With DFT (PBEsol), we obtain for Pt2PdRuGe2Si2 (space group Pm, no. 6) a mean distance from the Ru site to its 6 nearest neighbours of 2.452 Å.

With DFT (PBEsol), we obtain for RuNi3Si4 (space group Pm) a mean distance from the Ru site to its 6 nearest neighbours of 2.400 Å.